Simulation summary

NaLiTe (space group F-43m, no. 216) / PBEsol / c44: 9.49 GPa / polycrystalline Poisson's ratio ν (Hill average): 0.303 / polycrystalline longitudinal sound velocity: 3.417 km/s / transverse wave speed c_T in a polycrystalline solid: 1.816 km/s / Θ_D (elastic): 200.3 K